{"formula": "amorphous Al2O3 with 7.2 OH per nm²", "case": "reaction [C6H5S]* + Mo(CO)6 → [C6H5S]Mo(CO)5* + CO at a full inhibitor layer of benzenethiol (bound by PhSH + OH* → C6H5S* + H2O; 2.7 per nm²), less one molecule per cell,, 1.11 nm² cell", "xc": "HSE06-D3(BJ)//r²SCAN+rVV10", "remark": "not checked against measurements; one patch of a glass that a learned potential made; the slab has a lower form", "E_TS − E(separated reactants) [eV]": 0.29, "transition-state energy relative to the adsorbed state [eV]": 1.02, "reaction energy with the products still adsorbed, referenced to the separated reactants [eV]": -0.41, "ΔE, separated reactants → separated products [eV]": -0.24}
{"formula": "silicon", "case": "Fe_{i}-Al_{Si} pair, charge +1, spin 2, about Cs symmetry, nucleus: Si with 3 Si at 2.35 to 2.40 Å, 1 Al at 2.51 Å and 1 Fe at 2.61 Å, 2.61 Å from the atom with the most spin, mean of 2 alike", "xc": "r²SCAN on HSE06 geometries", "remark": "the isotropic part lacks core polarization", "Si-29 contact hyperfine constant [MHz]": -10.7, "²⁹Si anisotropic hyperfine parameter b (with A∥ = a + 2b) [MHz]": -3.41}
{"formula": "cubic ruthenium", "sg": "Fm-3m", "case": "Re substituting for Ru at an intrinsic stacking fault (ISF) on (111), relative to the bulk site", "xc": "r²SCAN (VASP)", "remark": "not checked against measurements", "E_seg (hexagonal stacking, 1.1 Å from the fault midplane) [eV]": -0.048, "site energy at 3.2 Å from the fault center (cubic stacking) [eV]": 0.007, "site energy at 5.4 Å from the fault center (cubic stacking) [eV]": 0.008, "site energy at 9.8 Å from the fault center (cubic stacking) [eV]": 0.009}
{"formula": "gas-phase reaction Sn(tBu)(NMe2)3 → Sn(NMe2)3 + tBu", "xc": "ωB97M-V//PBE0-D3(BJ)", "ΔH_diss(298 K) of the bond [kJ mol⁻¹]": 224.5, "G(products) − G(reactants) at 298 K and 1 bar [kJ mol⁻¹]": 164, "G(products) − G(reactants) at 500 K and 1 bar [kJ mol⁻¹]": 121, "G(products) − G(reactants) at 700 K and 1 bar [kJ mol⁻¹]": 79}